Calculated properties

- monoclinic Ca4Ir4O13S in C2, no. 5, dopants far apart: r2SCAN+D3(BJ)+SOC density of states within about 0.4 eV of the Fermi level 0.611 states/eV per atom
- tetragonal AuTiZr2 in P4/mmm, no. 123, neutral zirconium-on-titanium antisite (ZrTi), 32-atom host supercell: r²SCAN density of states within about 0.4 eV of the Fermi level 0.832 states/eV per atom
- orthorhombic As4Ni2Sr2TaTi in C222, no. 21: r²SCAN density of states within about 0.4 eV of the Fermi level 0.576 states/eV per atom, shear modulus (Hill average) 28.61 GPa, Young's modulus (Hill average) 76.08 GPa, energy of mixing from SrTaNiAs2 and SrTiNiAs2 in the I-4m2 structure -4.232 meV/atom, Poisson's ratio (Hill average) 0.329, longitudinal speed of sound in a polycrystal 4.114 km/s
- rhombohedral C3PZr4 in R-3m, no. 166, neutral vacant zirconium site (VZr) (3-fold site), 32-atom host supercell: HSE06 density of states within about 0.4 eV of the Fermi level 0.193 states/eV per atom
- orthorhombic Ca2Cu4MgSi3 in C222, no. 21, lanthanum at the calcium position (LaCa), 1 of 6 replaced: r²SCAN density of states within about 0.4 eV of the Fermi level 0.397 states/eV per atom
- RhPt5In2 in Pbam, neutral Pt vacancy (site 3 of 3), 32-atom cell: PBEsol density of states within about 0.4 eV of the Fermi level 0.787 states/eV per atom
- orthorhombic Co5Cu2Ni in Pmm2, no. 25, manganese at the cobalt position (MnCo) (next to 8 Co and 4 Cu), 1 of 20 replaced: HSE06 density of states within about 0.4 eV of the Fermi level 0.281 states/eV per atom, spin polarisation near the Fermi level -20.25 %, net spin moment of the cell 42.99 μB, largest spin moment on one atom 3.736 μB
- tetragonal TaW in P4/nmm, no. 129, lead at the tantalum position (PbTa), 1 of 16 replaced: PBEsol density of states within about 0.4 eV of the Fermi level 0.678 states/eV per atom
- rhombohedral C5HfWZr3 in R3m, no. 160, niobium at the hafnium position (NbHf), 1 of 4 replaced: PBEsol (remark: doubtful: the cells may differ in a second way, such as a distortion that only some of them made, so their differences needn't come from the stated change) density of states within about 0.4 eV of the Fermi level 0.228 states/eV per atom
- cubic Ni2S4Sn in Fd-3m, no. 227: LDA density of states within about 0.4 eV of the Fermi level 0.671 states/eV per atom, shear modulus (Hill average) 13.86 GPa, Young's modulus (Hill average) 39.82 GPa, elastic constant C11 107.5 GPa, elastic constant C12 102.1 GPa, elastic constant C44 34.23 GPa
- tetragonal GaRh2V in I4/mmm, no. 139: PBEsol density of states within about 0.4 eV of the Fermi level 0.878 states/eV per atom, spin polarisation near the Fermi level 17.60 %, largest spin moment on one atom 0.230 μB
- hexagonal MnNi6Zn in P-6m2, no. 187: r²SCAN density of states within about 0.4 eV of the Fermi level 0.725 states/eV per atom, spin polarisation near the Fermi level -48.44 %, largest spin moment on one atom 3.638 μB
- tetragonal PdRh2Sn in I4/mmm, no. 139, neutral vacant palladium site (VPd), 32-atom host supercell: PBEsol density of states within about 0.4 eV of the Fermi level 1.058 states/eV per atom
- D022 NbPd3 in I4/mmm, Li substituting for Pd (site 2 of 2), 1 in 27: HSE06 density of states within about 0.4 eV of the Fermi level 0.373 states/eV per atom
- trigonal AgBa3Sr3Zn2 in P31m, no. 157, neutral boron interstitial defect (B_{i}), 27-atom host supercell: r²SCAN density of states within about 0.4 eV of the Fermi level 1.052 states/eV per atom
- cubic Cr4ScW in F-43m, no. 216, molybdenum at the tungsten position (MoW), 12.5% Mo-doped: AM05 density of states within about 0.4 eV of the Fermi level 0.762 states/eV per atom
- orthorhombic Ga5MnSc6 in Immm, no. 71: HSE06 density of states within about 0.4 eV of the Fermi level 0.281 states/eV per atom
- monoclinic Co3Ni7 in C2/m, no. 12, neutral vacant nickel site (VNi) (site 4 of 4), 30-atom host supercell: HSE06 (remark: doubtful: the run may have ended in a false, metastable or unconverged electronic or spin state) density of states within about 0.4 eV of the Fermi level 0.280 states/eV per atom, spin polarisation near the Fermi level -25.11 %, net spin moment of the cell 32.94 μB, largest spin moment on one atom 2.244 μB
- tetragonal CaGe2Rh2 in I4/mmm, no. 139, neutral vacant germanium site (VGe), 25-atom host supercell: r2SCAN+SOC density of states within about 0.4 eV of the Fermi level 0.406 states/eV per atom
- rhombohedral BaHf4S8 in R-3m, no. 166: r2SCAN+SOC density of states within about 0.4 eV of the Fermi level 0.336 states/eV per atom
- orthorhombic Ga3Ge2PbSr3Zn6 in Fmm2, no. 42: r²SCAN density of states within about 0.4 eV of the Fermi level 0.243 states/eV per atom, energy of mixing from SrZn2GaGe and SrZn2GaPb in the I4mm structure 2.670 meV/atom
- CuAl7 in Cm, In substituting for Al (next to 8 Al and 4 Cu), 1 in 42: r2SCAN+SOC density of states within about 0.4 eV of the Fermi level 0.336 states/eV per atom
- cubic BiO8Pd6 in Fm-3m, no. 225, neutral bismuth-on-palladium antisite (BiPd), 30-atom host supercell: PBEsol density of states within about 0.4 eV of the Fermi level 0.250 states/eV per atom
- trigonal BaGaIrO6 in P312, no. 149: PBEsol density of states within about 0.4 eV of the Fermi level 0.656 states/eV per atom